Calculated properties

Compound	Space group	System	Method	Remark	Result
rhombohedral Zr4NbCN4	No. 160	+3.6% biaxial strain in the (0001) plane	PET-MAD-S 1.6 (machine-learned potential)	-	energy difference ΔE with respect to the unstrained lattice 38.66 meV atom⁻¹; mean biaxial stress (tension positive) 14.35 GPa
trigonal CsHgTlCl6	No. 149	+3% uniaxial strain along [11-20], other dimensions held	DFT (r2SCAN)	-	energy difference ΔE with respect to the unstrained lattice 1.967 meV atom⁻¹; uniaxial stress (+ tensile, − compressive) 0.737 GPa
monoclinic In5Sn2	No. 12	+1.5% uniaxial strain along [100]	DFT-PBEsol	-	energy difference ΔE with respect to the unstrained lattice 0.772 meV atom⁻¹; uniaxial stress (+ tensile, − compressive) 0.841 GPa
tetragonal CSi7	No. 115	+1.5% uniaxial strain along [110]	MACE-MPA-0 (machine-learned potential)	-	energy difference ΔE with respect to the unstrained lattice 0.820 meV atom⁻¹; uniaxial stress (+ tensile, − compressive) 1.010 GPa
cubic SrPtF6	No. 225	+1.5% biaxial strain in the (001) plane	DFT (LDA)	-	energy difference ΔE with respect to the unstrained lattice 4.571 meV atom⁻¹; mean biaxial stress (tension positive) 2.395 GPa
hexagonal CaLaPt2Ni6B2	No. 191	+2% biaxial strain in the (0001) plane	PET-OMat-S (machine-learned potential)	-	energy difference ΔE with respect to the unstrained lattice 8.724 meV atom⁻¹; mean biaxial stress (tension positive) 4.932 GPa
Au4Ga3Bi3	P3m1	-1% biaxial strain in the (0001) plane	MACE-MPA-0 (machine-learned potential)	-	energy difference ΔE with respect to the unstrained lattice 0.712 meV atom⁻¹; mean biaxial stress (tension positive) -0.464 GPa
monoclinic Cu4Sb4Se3STe4	No. 6	-2% biaxial strain in the (001) plane	MACE-MPA-0+D3(BJ) (machine-learned potential)	-	energy difference ΔE with respect to the unstrained lattice 4.247 meV atom⁻¹; mean biaxial stress (tension positive) -1.370 GPa
M-Nb2O5	No. 139	-1% uniaxial strain along [110]	DFT-PBEsol	-	energy difference ΔE with respect to the unstrained lattice 1.309 meV atom⁻¹; uniaxial stress (+ tensile, − compressive) -2.990 GPa
orthorhombic Mg8SeTe7	No. 25	+3% uniaxial strain along [010]	CHGNet 0.3.0 (machine-learned potential)	-	energy difference ΔE with respect to the unstrained lattice 1.677 meV atom⁻¹; uniaxial stress (+ tensile, − compressive) 0.512 GPa
V2Pt3	Immm	-3% biaxial strain in the (100) plane	MEAM (force field)	-	energy difference ΔE with respect to the unstrained lattice 44.76 meV atom⁻¹; mean biaxial stress (tension positive) -11.51 GPa
monoclinic SnGe5Se12	No. 5	+2% uniaxial strain along [100]	MACE-MPA-0+D3(BJ) (machine-learned potential)	-	energy difference ΔE with respect to the unstrained lattice 1.230 meV atom⁻¹; uniaxial stress (+ tensile, − compressive) 0.692 GPa
rhombohedral Ti3VCrN5	No. 160	+2% biaxial strain in the (0001) plane	PET-OMat-S (machine-learned potential)	-	energy difference ΔE with respect to the unstrained lattice 10.71 meV atom⁻¹; mean biaxial stress (tension positive) 9.208 GPa
Nb2V3Mo	R-3m	-2% biaxial strain in the (0001) plane	PET-OMAD-S (machine-learned potential)	-	energy difference ΔE with respect to the unstrained lattice 7.056 meV atom⁻¹; mean biaxial stress (tension positive) -3.750 GPa
Sr2HgAsSb	Cmc21	-0.5% biaxial strain in the (001) plane	DFT (r2SCAN)	-	energy difference ΔE with respect to the unstrained lattice 0.458 meV atom⁻¹; mean biaxial stress (tension positive) -0.429 GPa
monoclinic Ru2As3P	No. 6	-1.2% biaxial strain in the (001) plane	DFT (r2SCAN)	-	energy difference ΔE with respect to the unstrained lattice 6.182 meV atom⁻¹; mean biaxial stress (tension positive) -5.028 GPa
trigonal Ta5Nb	No. 164	-1.5% uniaxial strain along [0001]	SevenNet-l3i5 (machine-learned potential)	-	energy difference ΔE with respect to the unstrained lattice 0.423 meV atom⁻¹; uniaxial stress (+ tensile, − compressive) -0.498 GPa
trigonal Ca2TeF2	No. 164	-1% biaxial strain in the (11-20) plane	DFT (r2SCAN)	-	energy difference ΔE with respect to the unstrained lattice 1.375 meV atom⁻¹; mean biaxial stress (tension positive) -1.067 GPa
trigonal Ga5AlAs4Sb2	No. 156	+2.4% biaxial strain in the (0001) plane	PET-OMat-S (machine-learned potential)	-	energy difference ΔE with respect to the unstrained lattice 11.20 meV atom⁻¹; mean biaxial stress (tension positive) 2.743 GPa
monoclinic K3AsP2	No. 15	+0.8% uniaxial strain along [100]	DFT-PBEsol	-	energy difference ΔE with respect to the unstrained lattice 0.032 meV atom⁻¹; uniaxial stress (+ tensile, − compressive) 0.047 GPa
rhombohedral Ga4AlN2As3	No. 160	+2% biaxial strain in the (0001) plane, other dimensions held	PET-MAD-S 1.6 (machine-learned potential)	-	energy difference ΔE with respect to the unstrained lattice 9.049 meV atom⁻¹; mean biaxial stress (tension positive) 3.927 GPa
triclinic Ta3NbO6	No. 2	+2.4% uniaxial strain along [100]	PET-OMAD-S (machine-learned potential)	-	energy difference ΔE with respect to the unstrained lattice 5.286 meV atom⁻¹; uniaxial stress (+ tensile, − compressive) 5.347 GPa
orthorhombic Zr2TiBi	No. 63	-0.75% uniaxial strain along [001]	PET-OMat-S (machine-learned potential)	doubtful: it relaxed to a cell whose proportions differ from the given one's by over 8%	energy difference ΔE with respect to the unstrained lattice 0.145 meV atom⁻¹; uniaxial stress (+ tensile, − compressive) -0.258 GPa
D019 MoCo3	-	+1% biaxial strain in the (0001) plane, other dimensions held	PET-OMat-S (machine-learned potential)	-	energy difference ΔE with respect to the unstrained lattice 3.744 meV atom⁻¹; mean biaxial stress (tension positive) 5.190 GPa